double perovskite Ca2CrO6Sb / PBEsol+DMFT at 600 K, paramagnetic / largest DMFT instantaneous local moment m_inst along the spin quantisation axis 3.07 μ_B / max. long-lived local moment mz (DMFT, PM phase) 2.9 μ_B / paramagnetic bandgap Eg calculated with DMFT 2.3 eV